Q: What does ωB97M-V without VV10//ωB97X-D3(BJ) give for gaseous Al(OH2) (name: aquaaluminium) (remark: a structure keeps a stray imaginary mode)?
A: The μ_tot is 4.39 D.

Task: estimate the r2SCAN result for an O atom (bonded to 2 In and 2 Ga; 3.28 Å from the defect) at interstitial H (charge -1; as a hydroxyl; nearest metals Ga at 2.4 Å, Zn at 2.7 Å, Ga at 2.9 Å, In at 3.1 Å and In at 3.2 Å) in In-Ga-Zn oxide (amorphous, 1:3:2 metal atomic ratio) (remark: such values missed their lab check; a learned potential made the glass; metals trap two of the electrons, and in HSE06 such forms are almost never as stable as charge +1; includes a lasting rearrangement of the glass).
Answer: oxygen-17 quadrupolar coupling C_Q -2.03 MHz and quadrupolar asymmetry parameter ηQ 0.55